DFT results

- MgZnCdSe3 (P2_1): GGA-PBEsol conduction-band effective mass 0.12 mₑ
- Na2LuScSeS3 (Pm): r²SCAN+SOC (remark: doubtful) conduction-band effective mass 0.67 mₑ
- AgRhS2 (P3m1): GGA-PBEsol conduction-band effective mass 0.30 mₑ
- InGaSeS (Pm): HLE16 conduction-band effective mass 0.75 mₑ
- BaTiN2 (I-42d): r²SCAN conduction-band effective mass 1.55 mₑ
- HfZr3SSe7 (P3m1): rVV10 conduction-band effective mass 0.51 mₑ
- MgY2SnN4 (I-42m): HSE conduction-band effective mass 0.28 mₑ
- Li2TlNO4 (I-42m): r²SCAN conduction-band effective mass 0.73 mₑ
- In3GaSe3S (Cm): PBEsol+D3(BJ) conduction-band effective mass 0.10 mₑ
- RbSnAlF6 (P1): r²SCAN conduction-band effective mass 1.07 mₑ
- Mg5S4Te (R3m): HISS+SOC conduction-band effective mass 0.27 mₑ
- SrV2PdS8 (P-3): LDA+U conduction-band effective mass 0.55 mₑ
- Cs2NbO3F (I4mm): DFT-LDA conduction-band effective mass 0.43 mₑ
- Sr2AlGa3S4Se4 (Pm): GGA-PBEsol conduction-band effective mass 0.47 mₑ
- K2SnHfTe2Se2 (P2/m): r²SCAN (remark: doubtful: the gap is so narrow that the bands may be inverted) conduction-band effective mass 0.64 mₑ
- KLi2SbS4 (I-42m): r²SCAN+D3(BJ) conduction-band effective mass 0.67 mₑ
- Mg3ZnSe4 (R-3m): GGA-PBEsol conduction-band effective mass 0.26 mₑ
- In3YSb2S6 (Cm): GGA-PBEsol (remark: doubtful) conduction-band effective mass 0.42 mₑ
- As3PS6 (Pm): DFT-LDA conduction-band effective mass 0.27 mₑ
- Ca3In2As4 (C2/m): r²SCAN+D3(BJ) conduction-band effective mass 0.31 mₑ
- Ba2SrS3 (P-3m1): DFT-LDA conduction-band effective mass 0.41 mₑ
- BeCuP (R-3m): r²SCAN (remark: doubtful) conduction-band effective mass 0.40 mₑ
- Mg4Zn2S4TeSe (Cm): GGA-PBEsol conduction-band effective mass 0.20 mₑ
- CaB2S4 (Cccm): HSE conduction-band effective mass 0.60 mₑ
- CsIF (I4/mmm): SG4 conduction-band effective mass 0.92 mₑ
- SrPbO3 (C2/m): vdW-DF conduction-band effective mass 0.31 mₑ
- CsRb2Au3As2 (R-3m): r²SCAN (remark: doubtful) conduction-band effective mass 0.34 mₑ
- SrB2C2 (I4/mcm): r²SCAN conduction-band effective mass 0.89 mₑ
- LuCaPO (R-3m): r²SCAN conduction-band effective mass 1.62 mₑ
- SnGeSeTe (R3m): WC conduction-band effective mass 0.34 mₑ
- ScAsO4 (P2/c): r²SCAN conduction-band effective mass 0.85 mₑ
- TiSiC2 (R3m): GGA-PBEsol (remark: doubtful) conduction-band effective mass 0.77 mₑ